Computed values

Calculations on VSnO4 (space group I41md) (FM configuration) with DFT (PBEsol) yield a lattice parameter a of 6.539 Å, a lattice parameter c of 6.155 Å, a D_calc of 5.896 g/cc and an average nearest-neighbor distance ⟨d_NN⟩ of 1.939 Å.

Calculations on Hf2ZrSe4Te2 (space group P-3m1) (+1% (0001) biaxial strain) with r2SCAN+D3(BJ) yield a lattice parameter a of 3.868 Å, a lattice parameter c of 19.09 Å, a D_calc of 6.843 g/cc, an average nearest-neighbor distance ⟨d_NN⟩ of 2.727 Å, a d_min(Se–first shell) of 2.663 Å and a longest Se bond length in the first coordination shell of 2.708 Å.